DFT results

HSE06 predicts that Ni2CuTi5 in P42/mmc has a density of states N(E) averaged over approximately EF ± 0.4 eV of 1.108 states/eV per atom.

vdW-DF2 predicts that Mo4VNb in P21/m ((001) biaxial strain, ε = +2.4%) has a density of states N(E) averaged over approximately EF ± 0.4 eV of 0.636 states/eV per atom.

r2SCAN+SOC predicts that AgSc3CdMg in I4/mmm has a density of states N(E) averaged over approximately EF ± 0.4 eV of 0.872 states/eV per atom.

r2SCAN predicts that Ge5Si10C in P3m1 (-1% biaxial strain in the (0001) plane) has a density of states N(E) averaged over approximately EF ± 0.4 eV of 0.056 states/eV per atom, an E_strain of 2.929 meV/atom and a mean in-plane stress (negative in compression) of -2.366 GPa.

HSE12s predicts that CuAuLi8 in I41/a (-1% biaxial strain in the (001) plane) has a density of states N(E) averaged over approximately EF ± 0.4 eV of 0.333 states/eV per atom.

PBEsol predicts that Co2AlSi in Fm-3m (spins alternating (001) planes) (remark: doubtful) has a density of states N(E) averaged over approximately EF ± 0.4 eV of 0.608 states/eV per atom.

rev-vdW-DF2 predicts that Zr5Se8Te2 in P3m1 (-1% biaxial strain in the (0001) plane) has a density of states N(E) averaged over approximately EF ± 0.4 eV of 0.241 states/eV per atom, an E_strain of 1.704 meV/atom and a mean in-plane stress (negative in compression) of -1.055 GPa.

vdW-DF2 gives In8CuBiNi2 in P422 a density of states N(E) averaged over approximately EF ± 0.4 eV of 0.618 states/eV per atom.

r2SCAN+D3(BJ) gives ReTiSe2Te2 in C2/m a density of states N(E) averaged over approximately EF ± 0.4 eV of 0.372 states/eV per atom.

PBEsol predicts that Ir10VTa in Imm2 ((001) biaxial strain, ε = +2.4%) has a density of states N(E) averaged over approximately EF ± 0.4 eV of 0.909 states/eV per atom, an E_strain of 32.16 meV/atom and a mean in-plane stress (negative in compression) of 14.49 GPa.

r2SCAN+SOC gives AuCu5Co4Hf6 in Amm2 (pressure: 8 GPa) a density of states N(E) averaged over approximately EF ± 0.4 eV of 0.661 states/eV per atom.

PBEsol gives V4Fe4Zn3Cu in I4mm a density of states N(E) averaged over approximately EF ± 0.4 eV of 0.698 states/eV per atom, a degree of spin polarisation around EF of -0.27 % and a highest spin moment of any atom of 0.258 Bohr magnetons.